When the reaction MoO2Br2* → MoOBr2* + O* on Si-terminated tetragonal MoSi2(112) precovered with 12.1 O per nm² (1.24 nm² cell) is calculated with optB88-vdW//rev-vdW-DF2 (remark: the same calculation in rev-vdW-DF2 missed its lab check on clean surfaces' barriers; the surface itself rearranges; the layer rearranges into a higher form than its reference, and a lower one may exist; it may split as it lands; the layer has a lower arrangement that the search missed; may include a further rebuilding of the surface; only an estimate, as no saddle converged), the reaction barrier measured from the adsorbed reactant is 0.77 eV.
We ran RPBE//rev-vdW-DF2 on the elementary step SiH3Cl* → SiH2Cl* + H* on the Si termination of Mo3Si(110) at 8.9 nm⁻² Cl precoverage (1.35 nm² of surface per periodic cell) (remark: the saddle has no imaginary mode on a rigid slab; the layer rearranges into a higher form than its reference, and a lower one may exist; DFT didn't follow the whole path) and found that its reaction barrier measured from the adsorbed reactant is 2.06 eV, its reverse activation barrier from the separately adsorbed products is 0.40 eV and its apparent activation barrier, referenced to the gas-phase reactant is 2.14 eV.
When the reaction TaBr5* → TaBr4* + Br* on Si-terminated TaSi2(10-12) precovered with 11.8 Si per nm² (1.53 nm² cell) is calculated with rev-vdW-DF2 (remark: this method missed its lab check on clean surfaces' barriers), the reaction barrier measured from the adsorbed reactant is 0.11 eV and the apparent activation barrier, referenced to the gas-phase reactant is -1.42 eV.
When the reaction Mo(CH2CHCH2)Cp(CO)2* → MoCp(CO)2* + CH2CHCH2* on Mo(321) precovered with 1.8 CH2CHCH2 per nm² (1.67 nm² of surface per periodic cell) is calculated with optB88-vdW//rev-vdW-DF2 (remark: the same calculation in rev-vdW-DF2 missed its lab check on clean surfaces' barriers; the layer rearranges into a higher form than its reference, and a lower one may exist; an adsorbate's ring lies on the surface, and has nearly left its metal; the barrier may be far too high, as the path may not begin at the reactant's lowest pose; the search may have missed a lower arrangement of the layer; the saddle is mainly another motion than the bond's breaking), the reaction barrier measured from the adsorbed reactant is 0.99 eV.
When the reaction CH3* → CH2* + H* on Si-terminated CoSi2(111) precovered with 5.4 CH3 per nm² (1.12 nm² of surface per periodic cell) is calculated with optB88-vdW//rev-vdW-DF2 (remark: the same calculation in rev-vdW-DF2 missed its lab check on clean surfaces' barriers; the surface itself rearranges; the layer rearranges into a lower form than its reference; counts from the reactant's rearranged layer), the reaction barrier measured from the adsorbed reactant is 1.08 eV.
When the elementary step HCHO* ⟶ HCO* + H* on a Rh(111) surface precovered with hexafluoroacetylacetonate at 1.3 nm⁻² (1.57 nm² cell, hfac: hexafluoroacetylacetonate) is calculated with RPBE//rev-vdW-DF2, the reaction barrier measured from the adsorbed reactant is 0.14 eV and the reverse activation barrier from the separately adsorbed products is 0.59 eV.
When the reaction SiI2OC(CH3)(CHC(CH3)(O))* ⟶ acac* + SiI2* on a ScSi(010) slab terminated by Sc and Si (cell axes ordered c < a < b) (acac: acetylacetonate) is calculated with r2SCAN+rVV10//rev-vdW-DF2 (remark: the same calculation in rev-vdW-DF2 missed its lab check; only an estimate, as no saddle converged; a reactant or product has no intact minimum; further bonds break past the saddle), the reaction barrier measured from the adsorbed reactant is 0.39 eV.
When the reaction AlH2* → AlH* + H* on Al/Cu-terminated θ-CuAl2(101) is calculated with r2SCAN+rVV10//rev-vdW-DF2 (remark: the same calculation in rev-vdW-DF2 missed its lab check), the reaction barrier measured from the adsorbed reactant is 0.19 eV.
When the reaction dmap* → CH3N(CH3)CH2C(CH3)O* + H* on Al/Ni-terminated NiAl(110) precovered with 6.4 O per nm² (0.94 nm² cell, dmap: 1-dimethylamino-2-propoxide) is calculated with rev-vdW-DF2 (remark: this method missed its lab check on clean surfaces' barriers; the barrier may be too high, as the path starts above the reactants' lowest state; the surface itself rearranges; the search may have missed a lower arrangement of the layer), the reaction barrier measured from the adsorbed reactant is 1.47 eV and the transition-state destabilization relative to the clean surface, both energies referenced to the gas (positive = less stable) is -0.40 eV.
When the reaction Hf(N(CH3)2)* → Hf(CH3NCH2)* + H* on Si-terminated HfSi(210) (axes b < c < a) is calculated with RPBE//rev-vdW-DF2 (remark: the barrier may be too low, as DFT didn't follow the whole path), the reaction barrier measured from the adsorbed reactant is 0.59 eV.
When the Cl-transfer step SiClN(C(CH3)(NCH(CH3)2))(CH(CH3)2)* → SiN(C(CH3)(NCH(CH3)2))(CH(CH3)2)* + Cl* on the Ni/Si-terminated NiSi(010) surface (axes b < a < c) is calculated with r2SCAN+rVV10//rev-vdW-DF2 (remark: the same calculation in rev-vdW-DF2 missed its lab check), the reaction barrier measured from the adsorbed reactant is 0.61 eV.
When bromine loss from adsorbed SiBr2N(CH3)2 (SiBr2N(CH3)2* → SiBrN(CH3)2* + Br*) on the Si/Ti-terminated C54-TiSi2(131) slab with bulk axes a < b < c is calculated with optB88-vdW//rev-vdW-DF2 (remark: the same calculation in rev-vdW-DF2 missed its lab check; a bond is so stretched that an adsorbate may be little more than its pieces; the path may not begin at the reactant's pose), the reaction barrier measured from the adsorbed reactant is 0.00 eV.
We ran RPBE//rev-vdW-DF2 on the reaction (CH3)2NNH2* → CH3N(CH2)NH2* + H* on Ru(0001) precovered with 9.8 CO per nm² (1.02 nm² cell) (remark: the layer rearranges into a higher form than its reference, and a lower one may exist; the reactant is unbound in this method, so this means little) and found that its reaction barrier measured from the adsorbed reactant is 0.79 eV.
When the reaction Zr(C2H5)CpCl2* → ZrCpCl2* + C2H5* on Al-terminated D023-ZrAl3(110) is calculated with r2SCAN+rVV10//rev-vdW-DF2 (remark: the same calculation in rev-vdW-DF2 missed its lab check; a bond is so stretched that an adsorbate may be little more than its pieces), the reaction barrier measured from the adsorbed reactant is 0.04 eV.
When the formation of 2 OH_ads from H2O2_ads on the Ir(111) surface initially covered with 1.9 × 10¹⁴ Cp per cm² (1.61 nm² of surface per periodic cell) is calculated with RPBE//rev-vdW-DF2 (remark: the layer has a lower arrangement that the search missed; the reactant is unbound in this method, so this means little; the top lies below the separated reactants or products), the reaction barrier measured from the adsorbed reactant is -0.07 eV.
When PtI_ads → Pt_ads + I_ads on the (111) surface of platinum is calculated with optB88-vdW//rev-vdW-DF2 (remark: the same calculation in rev-vdW-DF2 missed its lab check), the reaction barrier measured from the adsorbed reactant is 0.42 eV.
We ran rev-vdW-DF2 on the reaction Ti(CH3)Cl2* → TiCl2* + CH3* on N/Ti-terminated TiN(100) (remark: this method missed its lab check) and found that its reaction barrier measured from the adsorbed reactant is 1.23 eV.
When the reaction Ru(tmm)(CO)3* → Ru(CO)3* + tmm* on Al-terminated RuAl(100) precovered with 3.1 CH3CH(CH2)CH3 per nm² (1.61 nm² cell, tmm: trimethylenemethane) is calculated with rev-vdW-DF2 (remark: this method missed its lab check on clean surfaces' barriers; only an estimate, as no saddle converged), the reaction barrier measured from the adsorbed reactant is 2.87 eV and the apparent activation barrier, referenced to the gas-phase reactant is 1.88 eV.
We ran RPBE//rev-vdW-DF2 on the reaction CCC* → C2* + C* on Al/Cu-terminated η2-CuAl(001) (axes b < c < a) and found that its reaction barrier measured from the adsorbed reactant is 1.09 eV.
When the reaction AlH(CH3)2* → Al(CH3)2* + H* on Al-terminated Al3Ta(110) precovered with 3.6 N(CH3)2 per nm² (1.4 nm² cell) is calculated with RPBE//rev-vdW-DF2 (remark: the reactant is unbound in this method, so this means little), the reaction barrier measured from the adsorbed reactant is 0.46 eV.
We ran RPBE//rev-vdW-DF2 on the reaction Al(CH3CH(CH2)CH3)(iPr-amd)* → Al(iPr-amd)* + CH3CH(CH2)CH3* on Al-terminated Ni2Al3(10-11) (iPr-amd: N,N'-diisopropylacetamidinate) (remark: a much lower path may exist) and found that its reaction barrier measured from the adsorbed reactant is 0.58 eV.
When the decomposition of AlI* to Al* and I* on the (110) surface of CoAl, Al/Co-terminated and precovered with 5.5 P per nm² (0.91 nm² of surface per periodic cell) is calculated with rev-vdW-DF2 (remark: this method missed its lab check on clean surfaces' barriers; the program warned about an electronic state), the reaction barrier measured from the adsorbed reactant is 1.15 eV.
We ran optB88-vdW//rev-vdW-DF2 on the reaction HF* → F* + H* on Ru/Si-terminated CsCl-type RuSi(110) precovered with 10.3 F per nm² (0.97 nm² of surface per periodic cell) (remark: the same calculation in rev-vdW-DF2 missed its lab check on clean surfaces' barriers; the surface itself rearranges; the layer rearranges into a lower form than its reference; the layer has a lower arrangement that the search missed; the barrier may be too high, as the path starts above the reactants' lowest state; counts from the reactant's rearranged layer; the top may be too high, as its layer is in a higher form than the reactant's; the search may have missed a lower arrangement of the layer; may include a further rebuilding of the surface; the layer is metastable; a lower path, on which other bonds change too, may exist) and found that its reaction barrier measured from the adsorbed reactant is 1.63 eV.
We ran optB88-vdW//rev-vdW-DF2 on loss of one H atom from adsorbed CH3C(CH)CH3 to the surface, forming CH3C(C)CH3* and H*, on Si-terminated Mo5Si3(110) (remark: the same calculation in rev-vdW-DF2 missed its lab check) and found that its reaction barrier measured from the adsorbed reactant is 0.80 eV.